DFT results

amorphous InGaZnO4 of low density (4.75 g/cm³), O atom (bonded to 1 Ga and 2 Zn; 3.79 Å from the defect) at interstitial H (charge +1; as a hydroxyl; nearest metals Ga at 2.4 Å, Zn at 2.5 Å, Zn at 2.7 Å, Zn at 2.7 Å and Zn at 3.2 Å) | DFT-r2SCAN (remark: such values missed their lab check; a learned potential made the glass) | ¹⁷O QCC (C_Q): 5.61 MHz | quadrupole asymmetry parameter η: 0.35